Computed values

rutile TiO2 supercell (8 formula units) with 5 Sn substituting for Ti, one special quasirandom structure, stress-free by r²SCAN+rVV10 (remark: not checked against measurements) -> energy with respect to 0.375 rutile TiO2 + 0.625 rutile SnO2 79.4 meV per formula unit